Computed values

Compound, Case, Functional, Remark, log10 of the rate coefficient in 1/s at 200 °C, log10 of the rate coefficient in 1/s at 300 °C, log10 of the rate coefficient in 1/s at 400 °C
O out-diffusion at the Ru(0001) surface, "surface coverage of 15.7 O atoms per nm², 9 per supercell, most weakly adsorbed atom going from its most favorable site no deeper than 2.15 Å to its most favorable surface site, the rest left on the surface", BEEF-vdW + harmonic transition-state theory on rescaled rev-vdW-DF2 geometries and vibrations, not checked against measurements, -11.4, -7.1, -4.1
inward hopping of Cl at the Si termination of C54-TiSi₂(111), "axes a < b < c, 1.5 Cl atoms/nm², from its most stable site on the surface to that 2.15 to 4.3 Å deep", r²SCAN+rVV10 + harmonic transition-state theory on rescaled rev-vdW-DF2 geometries and vibrations, not checked against measurements; the clean surface is partly reconstructed; the saddle leads to a state with a displaced host atom, -44.1, -34.3, -27.4